We ran DFT (r2SCAN) on YZnGa (space group #186) (pressurized to 4 GPa) and found that its atomic volume is 19 Å^3/atom.
When VMoS3Se (space group P1) is calculated with r2SCAN+D3(BJ), the atomic volume is 18 Å^3/atom.
We ran DFT (PBEsol) on BaMgAg2 (space group R-3m) and found that its formation energy from the elements is -0.2 eV atom⁻¹.
We ran CHGNet 0.3.0 (machine-learned potential) on NiCuSb2 (space group P-3m1) (-2% biaxial strain in the (11-20) plane) and found that its wavenumber of the lowest-lying optical phonon at the Brillouin zone centre (negative if imaginary) is 68.88 1/cm.
When K2LiScI3Br3 (space group Cm) is calculated with DFT (r2SCAN), the formation energy from the elements is -1.9 eV atom⁻¹.
We ran DFT (r2SCAN) on B4P3Sb (space group #156) and found that its a-axis length is 3.321 Å, its c-axis lattice parameter is 11.05 Å, its density ρ is 4.055 g/cm³, its mean nearest-neighbour distance is 1.997 Å, its d_min(Sb–first shell) is 2.130 Å and its distance from Sb to its farthest first-shell neighbor is 2.289 Å.
When Y2AgGa (space group P4/mmm) (on the lattice of Y2CuGa) is calculated with DFT (r2SCAN), the calculated E_gap is 0.0 eV.
When ordered Mg0.5Hg0.5Te (space group #38) is calculated with hybrid DFT (HSE06), the atomic volume is 35 Å^3/atom.
When ScBi2SbS6 (space group P1) is calculated with DFT (r2SCAN), the atomic volume is 26 Å^3/atom.
When Cu2ZnIn2Se5 (space group #8) is calculated with hybrid DFT (HSE06), the calculated Eg^dir is 0.770 eV.
When Pb2ZnS3 (space group #71) is calculated with DFT (r2SCAN), the formation energy from the elements is -0.6 eV atom⁻¹.
We ran HSEsol on TaVCrRu (space group #99) and found that its electronic density of states near the Fermi level (within about 0.2 eV) is 0.227 states/eV per atom and its average band velocity magnitude at EF is 4.930 10⁵ m/s.
When YMnSi (space group #129) is calculated with HSEsol, the magnetic moment is 1.1 μB per atom.
We ran DFT (r2SCAN) on La3NbO7 (space group #63) and found that its wavenumber of the lowest-lying optical phonon at the Brillouin zone centre (negative if imaginary) is -51.13 1/cm, its one-third of the trace of the high-frequency dielectric tensor is 4.677 and its static refractive index n(0) averaged over directions is 2.163.
When TaMoVCrC2 (space group P4mm) is calculated with DFT (PBEsol) (remark: without LO-TO splitting), the highest optical phonon frequency at Γ is 716 1/cm.
We ran DFT (PBEsol) on Y2Pt3Si (space group #166) (remark: without LO-TO splitting) and found that its highest optical phonon frequency at Γ is 284 1/cm.